DFT results

* Eu$_{2}$GeO$_{4}$(CO$_{3}$) in P$\bar{1}$, Mössbauer signal from 151Eu nuclei: r²SCAN average Mössbauer isomer shift (IS) referenced to EuF$_{3}$ 0.9 mm/s